Simulation summary

transition-state theory on HSE06-D3(BJ)//r²SCAN+rVV10 gives H2 adsorbed on methylated amorphous SiO2 (a model of SiOCH), with 2.8 Si-CH3 and 1.4 OH per nm², carrying the product of O-H* + Ru(dmbd)(CO)3 → O-Ru(CO)3(dmbd·H)* (1.45 nm² cell) (remark: not checked against measurements; one patch of a glass that a learned potential made; the slab may have a lower form) a log10 of the rate constant of molecular desorption in s⁻¹ (150 °C) of 12.7, a log10 of the rate constant of molecular desorption in s⁻¹ (250 °C) of 12.7, a log10 of the rate constant of molecular desorption in s⁻¹ (350 °C) of 12.6 and a log10 of the rate constant of molecular desorption in s⁻¹ (450 °C) of 12.6.
transition-state theory on optB88-vdW//r²SCAN+rVV10 predicts that (1-ethyl-1,4-cyclohexadiene)(ethylbenzene)ruthenium adsorbed on a full inhibitor layer of butanethiol (bound by BuSH → C4H9S* + ½ H2; 5.7 per nm²) on Ru (0001), bare (1.57 nm² periodic slab model) (remark: not checked against measurements; with estimated vibrations) has a log10 of the rate constant of molecular desorption in s⁻¹ (150 °C) of 11.4 and a log10 of the rate constant of molecular desorption in s⁻¹ (250 °C) of 12.9.
transition-state theory on rev-vdW-DF2//r²SCAN+rVV10 predicts that MoCl5 adsorbed on a full inhibitor layer of butylphosphonic acid (bound by BuPO3H2 + OH* → PC4H10O3* + H2O; 3.3 per nm²) on amorphous HfO2 with 6.7 OH per nm² (1.19 nm² cell) (remark: not checked against measurements; one patch of a glass that a learned potential made; the adsorbed precursor has a lower state, perhaps behind a barrier; with estimated vibrations) has a log10 of the rate constant of molecular desorption in s⁻¹ (250 °C) of 12.9.
transition-state theory on ωB97M-V//r²SCAN+rVV10 predicts that (cyclopentadienyl)tris(dimethylamido)hafnium adsorbed on H-passivated Si(100)-2×1 with each dimer atom bonded to one H (1.18 nm² periodic slab model) (remark: not checked against measurements) has a log10 of the rate constant of molecular desorption in s⁻¹ (150 °C) of 10.5 and a log10 of the rate constant of molecular desorption in s⁻¹ (250 °C) of 12.2.
transition-state theory on r²SCAN+rVV10 predicts that Mo(CO)6 adsorbed on a full inhibitor layer of N,N-dimethylaniline (bound by PhNMe2 → C8H10N* + ½ H2; 2.0 per nm²) on bare W(110) (1.48 nm² cell) (remark: not checked against measurements; with estimated vibrations) has a log10 of the rate constant of molecular desorption in s⁻¹ (150 °C) of 12.6.